| compound | space group | case | functional | isotropic ¹³C hyperfine coupling a [MHz] | axial ¹³C hyperfine coupling b (A∥ = a + 2b) [MHz] | net spin on the atom (in its Voronoi cell) [electrons] |
|---|---|---|---|---|---|---|
| 3C-SiC | F-43m | P on Si's site next to a vacancy of C, 3C polytype, charge +2, spin 1/2, about C3v symmetry, nucleus: C with 1 P at 1.82 Å and 3 Si at 1.91 Å, 1.82 Å from the atom with the most spin, mean of 3 alike | DD-PBE0 on HSE06 geometries | 15.4 | 5.58 | 0.051 |
| cubic diamond (C) | - | substitutional zinc, charge 0, spin 1, about C2v symmetry, nucleus: C with 4 C at 1.50 to 1.56 Å, 1.5 Å from the atom with the most spin, mean of 2 alike | PBEsol on HSE06 geometries | -3.83 | 1.36 | 0.019 |